DFT results

| Compound | Space group | Case | Functional | Calculated electronic band gap [eV] |
|---|---|---|---|---|
| Sc5SeS5 | C2/m | (100) surface, 16.4 Å film | v2-sregTM | 0.00 |